We ran DFT (PBEsol) on a neutral Ni antisite on the Yb site in YbNi₂ [Fd3̄m, cubic] (24 atoms per supercell) (remark: doubtful) and found that its average DOS within approximately ±0.4 eV of the Fermi level is 4.611 states/eV per atom and its total spin moment per cell is 1.77 μ_B. When Zr₂N₂AtI [C2/c, monoclinic] is calculated with HSE06+D3, the average nearest-neighbor distance around At (CN = 2) is 3.042 angstrom and the average nearest-neighbor distance around I (CN = 2) is 2.961 angstrom. When the Cu₄MnSe₄(001) surface [I4̄2m, tetragonal] (22.2 Å thick film) is calculated with HSE06 hybrid DFT, the largest local magnetic moment (spin contribution) is 4.143 μ_B. We ran vdW-DF3-opt2 on the Ca₂Rh₂Zn(100) surface [C2/c, monoclinic] (14.1 Å thick film) (remark: doubtful: it includes the strain energy of another functional's geometry) and found that its surface formation energy is 1.20 J m-2.